DFT results

CsRb14Tl27 (P-62m) was studied in DFT (r2SCAN), where its average QTAIM charge of Cs equals 0.65 e, its average QTAIM charge of Rb equals 0.70 e and its average QTAIM charge of Tl equals -0.39 e.

Within DFT (r2SCAN), Ba2Ir3InSn4 (P-4m2) is found to have an average QTAIM charge of Ba of 1.27 e, an average QTAIM charge of Ir of -1.29 e, an average QTAIM charge of In of 0.15 e and an average QTAIM charge of Sn of 0.30 e.

Within r2SCAN+U, BiCuRuO5 (C2/c) is found to have an average QTAIM charge of Bi of 2.01 e, an average QTAIM charge of Cu of 0.97 e, an average QTAIM charge of Ru of 2.11 e and an average QTAIM charge of O of -1.02 e.

SrAgGe2 (P21/m) was studied in DFT (r2SCAN), where its average QTAIM charge of Sr equals 1.39 e, its average QTAIM charge of Ag equals -0.31 e and its average QTAIM charge of Ge equals -0.54 e.

Within r2SCAN+U, Sr2NiO4 (Fd-3m) is found to have an average QTAIM charge of Sr of 1.57 e, an average QTAIM charge of Ni of 1.57 e and an average QTAIM charge of O of -1.18 e.

Within r2SCAN+U+rVV10, In3Cr2Br9 (P3m1) is found to have an average QTAIM charge of In of 0.77 e, an average QTAIM charge of Cr of 1.47 e and an average QTAIM charge of Br of -0.58 e.

Within DFT (r2SCAN), Li2MgNpS4 (P2/m) is found to have an average QTAIM charge of Li of 0.91 e, an average QTAIM charge of Mg of 1.71 e, an average QTAIM charge of Np of 2.03 e and an average QTAIM charge of S of -1.39 e.

Within DFT (r2SCAN), Sr3AgAu2 (Cmmm) is found to have an average QTAIM charge of Sr of 1.33 e, an average QTAIM charge of Ag of -1.11 e and an average QTAIM charge of Au of -1.44 e.

La9Ni5O19 (Fmm2) was studied in r2SCAN+U, where its average QTAIM charge of La equals 2.10 e, its average QTAIM charge of Ni equals 1.29 e and its average QTAIM charge of O equals -1.33 e.

Within DFT (r2SCAN), MnNi4Cu (P21/m) is found to have an average QTAIM charge of Mn of 0.68 e, an average QTAIM charge of Ni of -0.14 e and an average QTAIM charge of Cu of -0.11 e.

Within DFT (r2SCAN), VMn2Fe5 (I4/mmm) is found to have an average QTAIM charge of V of 0.84 e, an average QTAIM charge of Mn of 0.21 e and an average QTAIM charge of Fe of -0.25 e.

Within DFT (r2SCAN), monoclinic HfO2 (P21/c) is found to have an average QTAIM charge of Hf of 2.73 e and an average QTAIM charge of O of -1.37 e.

KLaS4 (P4/nbm) was studied in r2SCAN+rVV10, where its average QTAIM charge of K equals 0.82 e, its average QTAIM charge of La equals 1.88 e and its average QTAIM charge of S equals -0.68 e.

Within r2SCAN+rVV10, C32H20Cl4F6N4NiS2 (P-1) is found to have an average QTAIM charge of F of -0.67 e.

Ba2TiOF6 (Cc) was studied in DFT (r2SCAN), where its average QTAIM charge of Ba equals 1.74 e, its average QTAIM charge of Ti equals 2.43 e, its average QTAIM charge of O equals -1.13 e and its average QTAIM charge of F equals -0.79 e.

Within r2SCAN+rVV10, C5H13NO (P21/c) is found to have an average QTAIM charge of C of 0.08 e, an average QTAIM charge of H of 0.16 e, an average QTAIM charge of O of -1.29 e and an average QTAIM charge of N of -1.16 e.